Computed values

Formula & Symmetry & System & Method & Remark & Ionization energy [eV] & experimental value \\
\hline
dipotassium tetrachlorocobaltate(100) & No. 14 & terminated by K over Cl, from the bulk band edges & r2SCAN+U+rVV10 & - & 6.09 & - \\
BaO$_{12}$Sr$_2$Y$_6$(10-10) & No. 174 & terminated by 2 O over BaY$_2$, from the bulk band edges & DFT-r2SCAN & - & 6.21 & - \\
Ga$_4$NbO$_8$(20-1) & No. 12 & terminated by O over Ga, from the bulk band edges & DFT-r2SCAN & - & 5.59 & - \\
CrFO$_4$Y(001) & No. 12 & terminated by O over Cr, from the bulk band edges & DFT-HSE06 & - & 9.44 & - \\
SrY2RhO6 & P21/c & (001) surface, ending in O over O and SrRh, from the bulk band edges & DFT-r2SCAN & - & 3.92 & - \\
ordered Ga$_{0.75}$Al$_{0.25}$Sb(110) & No. 215 & terminated by Ga$_2$Sb$_2$ over GaAlSb$_2$, from the bulk band edges & DFT-HSE06 & - & 4.91 & - \\
BiFSe$_2$Sr(001) & No. 129 & terminated by Se over Bi, from the bulk band edges & r2SCAN+rVV10 & - & 5.62 & - \\
trisilver phosphate(211) & No. 218 & terminated by O over Ag, from the bulk band edges & DFT-HSE06 & - & 7.31 & - \\
ordered AgGa$_{0.5}$Al$_{0.5}$Se$_2$(110) & No. 82 & terminated by Se over AgAl, from the bulk band edges & DFT-HSE06 & - & 6.21 & - \\
BaMgO$_8$Si$_2$Sr$_2$(0001) & No. 164 & terminated by a half layer of BaO$_2$ over Si, from the bulk band edges & DFT-HSE06 & - & 6.65 & - \\
2H delafossite silver cobaltite(10-11) & - & terminated by a half layer of Co over O, from the bulk band edges & r2SCAN+U & - & 5.18 & - \\
C$_{24}$H$_{32}$CuN$_4$O$_6$(100) & No. 2 & terminated by H (out of CH$_3$) over H (out of CH$_2$), CH (out of CH$_2$), H, CO, CH$_2$ (out of CH$_3$) and H, from the bulk band edges & r2SCAN+rVV10 & - & 5.18 & - \\
Ag$_2$AlF$_7$Zn weberite(011) & - & terminated by F over F and 2 F, from the bulk band edges & DFT-r2SCAN & - & 7.82 & - \\
caesium hydrogen sulphate(001) & No. 14 & terminated by H over O, from the bulk band edges & DFT-r2SCAN & - & 6.96 & - \\
Cu2ZnSnS4 & I-42m & (101) surface, ending in half a plane of Zn over S, from the bulk band edges & DFT-HSE06 & - & 5.66 & Cu2ZnSnS4 (I-4): ionisation energy = 5.28 eV (single crystal, XPS) \\
Al$_2$As$_4$Ba$_2$Mg(20-1) & No. 12 & terminated by a half layer of Mg over As, from the bulk band edges & DFT-HSE06 & - & 3.57 & - \\
LiO$_6$SbW(010) & No. 60 & terminated by 2 O over Li, from the bulk band edges & DFT-r2SCAN & - & 8.36 & - \\
AuS$_4$V$_2$(031) & No. 44 & terminated by V over S and S, from the bulk band edges & DFT-HSE06 & - & 6.09 & - \\
luzonite-type In$_{0.75}$Ga$_{0.25}$As(210) & No. 215 & terminated by As over InGa, from the bulk band edges & r2SCAN+rVV10 & - & 4.89 & - \\
Ba$_2$GeP$_2$(001) & No. 14 & terminated by Ge over Ba, from the bulk band edges & DFT-HSE06 & - & 3.25 & - \\
CaMn$_2$P$_2$(0001) & No. 164 & terminated by a half layer of Ca over P, from the bulk band edges & DFT-HSE06 & The ionisation energy lies outside the usual range, so it may be wrong & 1.86 & - \\
BaO$_7$Si$_2$Zr(010) & No. 14 & terminated by Zr over Ba, from the bulk band edges & DFT-HSE06 & - & 6.04 & - \\
AgAlCd$_2$S$_4$(001) & No. 121 & terminated by a half layer of Cd over 2 S, from the bulk band edges & DFT-HSE06 & - & 6.22 & - \\
Cr$_3$O$_8$Sr$_2$(010) & No. 2 & terminated by O over O and Sr, from the bulk band edges & DFT-HSE06 & - & 5.57 & - \\
ordered Mg$_{0.2}$Hg$_{0.4}$Cd$_{0.4}$Te(1110) & No. 119 & terminated by MgHg$_2$Cd$_2$Te$_5$ over MgHg$_2$Cd$_2$Te$_5$, from the bulk band edges & r2SCAN+rVV10 & - & 5.34 & - \\
barium aluminum silicate(10-10) & No. 147 & terminated by a half layer of BaO$_2$ over AlSiO, from the bulk band edges & DFT-r2SCAN & - & 7.88 & - \\
CsK2Sc(PO4)2 & P-3m1 & (0001) surface, ending in half a plane of Cs over O, from the bulk band edges & DFT-r2SCAN & - & 5.36 & - \\
ordered Mg$_{0.5}$Hg$_{0.5}$O(01-12) & No. 166 & terminated by O over MgHg, from the bulk band edges & DFT-r2SCAN & - & 6.08 & - \\
PbC$_2$O$_4$·2H$_2$O(011) & No. 62 & terminated by H (out of OH) over O (out of OH) and H, from the bulk band edges & r2SCAN+rVV10 & - & 6.02 & - \\
BaTaF7 & Pa-3 & (100) surface, ending in F over F, F (out of TaF), F, Ta (out of TaF) and F, from the bulk band edges & DFT-r2SCAN & - & 10.99 & - \\
ScVO3 & Pnma & (001) surface, ending in 2 O over O, from the bulk band edges & DFT-HSE06 & - & 5.35 & - \\
BaLa$_2$O$_5$Pt(100) & No. 127 & terminated by La over 2 O, from the bulk band edges & DFT-HSE06 & The ionisation energy lies outside the usual range, so it may be wrong & 1.99 & - \\